At the r²SCAN + SOC level, TeSe₃O in P1, no. 1 (remark: The undoped crystal's own electrons and holes change the coefficient by 10 μV/K or more up to 10¹⁸ per cm³ at 900 K, and the second set's often at heavier doping and lower temperature too. Those values hang on the gap, and on giving electrons and holes the same relaxation time. r2SCAN usually makes a gap too narrow. HSE06 gives these bands a gap of 1.97 eV) shows an intrinsic electrical conductivity divided by the relaxation time at 900 K of 0.0012 ×10¹⁸ per Ω m s.
According to r²SCAN + SOC, CZTSe in I4̄2m, no. 121 (remark: The undoped crystal's own electrons and holes change the coefficient by 10 μV/K or more up to 10¹⁹ per cm³ at 300 K, up to 10²⁰ at 600 K and up to 10²⁰ at 900 K, and the second set's often at heavier doping and lower temperature too. Those values, of which some even have their sign reversed, hang on the gap, and on giving electrons and holes the same relaxation time. r2SCAN usually makes a gap too narrow. HSE06 gives these bands a gap of 0.57 eV) has a ratio of a-axis electrical conductivity to relaxation time at 300 K without doping of 0.62 ×10¹⁸ per Ω m s, a ratio of a-axis electrical conductivity to relaxation time at 600 K without doping of 2.0 ×10¹⁸ per Ω m s, a ratio of a-axis electrical conductivity to relaxation time at 900 K without doping of 4.6 ×10¹⁸ per Ω m s, an intrinsic electrical conductivity in the c direction divided by the relaxation time at 300 K of 0.51 ×10¹⁸ per Ω m s, an intrinsic electrical conductivity in the c direction divided by the relaxation time at 600 K of 1.7 ×10¹⁸ per Ω m s and an intrinsic electrical conductivity in the c direction divided by the relaxation time at 900 K of 3.6 ×10¹⁸ per Ω m s.
According to r²SCAN + SOC, Ge₄SiS₆ in Cc, no. 9 has a conductivity-to-relaxation-time ratio (undoped, most conductive direction, 900 K) of 0.00033 ×10¹⁸ per Ω m s, a σ/τ (no doping, second principal direction, T = 900 K) of 0.00016 ×10¹⁸ per Ω m s and an intrinsic conductivity per relaxation time σ/τ at 900 K along the least conductive axis of 0.00013 ×10¹⁸ per Ω m s.
At the r²SCAN + SOC level, AgCu₂NbSe₄ in P4̄2m, no. 111 shows an intrinsic electrical conductivity divided by the relaxation time at 900 K of 0.0014 ×10¹⁸ per Ω m s.